First-principles data

1. rhombohedral Mn$_3$Cr(PO$_4$)$_6$ (No. 146): HSE06 theoretical direct gap E$_g$^dir 1.04 eV
2. monoclinic P (No. 6): HSE06 theoretical direct gap E$_g$^dir 2.17 eV, theoretical E$_{gap}$ with SO coupling 1.68 eV [lab value: P (black phosphorus, Cmce): band gap = 0.31 eV (300 K), band gap = 0.31 eV (single crystal, direct, bulk)]
3. NiGaTeO6 (P-31c): HSE06 theoretical direct gap E$_g$^dir 1.05 eV, theoretical E$_{gap}$ with SO coupling 0.98 eV
4. triclinic C$_{12}$H$_{18}$Mn$_3$N$_4$O$_{18}$ (No. 2): r2SCAN+U+rVV10 theoretical direct gap E$_g$^dir 1.55 eV
5. tetragonal Ba$_2$MnO$_4$ (No. 139): HSE06 theoretical direct gap E$_g$^dir 1.88 eV
6. orthorhombic CaPd$_3$O$_6$ (No. 65): HSE06 theoretical direct gap E$_g$^dir 1.23 eV, theoretical E$_{gap}$ with SO coupling 1.17 eV, theoretical E$_g$^dir (with SOC) 1.22 eV
7. tetragonal MgCdO$_2$ (No. 122): HSE06 theoretical direct gap E$_g$^dir 2.65 eV, theoretical E$_{gap}$ with SO coupling 2.65 eV
8. monoclinic Rb$_3$Bi$_2$ScSe$_6$ (No. 12): HSE06 theoretical direct gap E$_g$^dir 2.30 eV, theoretical E$_{gap}$ with SO coupling 1.69 eV, theoretical E$_g$^dir (with SOC) 1.76 eV